DFT results

a free-standing (0001) film of 6 cation layers cut from wurtzite (P63mc) AlN, 2×2 cell, with 1 × (NH2⁻ added on the positive face and H⁺ added on the negative face) per 33 Å² cell; r2SCAN+rVV10 (remark: not checked against measurements; without spin, though a triplet is lower in r2SCAN+rVV10; it may have no barrier to the lower form; only metastable); avg. N bond length (N CN = 3, negative polar face) 1.81 Å; mean net atomic charge from Bader analysis for nitrogen bonded to 3 cations on the face at the negative end of the polarisation -2.16 e; mean bond distance to the cations for 3-coordinate NH on the negatively polarised face 1.89 Å; mean Bader charge on NH bonded to 3 cations at the negative polar face -1.63 e